| Compound | Theory | Shortest adsorbate-to-substrate Ta–N bond distance [Å] | Shortest bond between an Ta atom of the adsorbate and an Ta atom of the surface [Å] | Shortest adsorbate-to-substrate N–Ta bond distance [Å] | Adsorbate Ta–Cl bond length [Å] | Adsorbate Ta–N bond length [Å] |
|---|---|---|---|---|---|---|
| adsorbed TaNCl species on the N-terminated (10-11) facet of ε-phase TaN | rev-vdW-DF2 | 1.97 | 2.87 | 2.11 | 2.32 | 1.89 |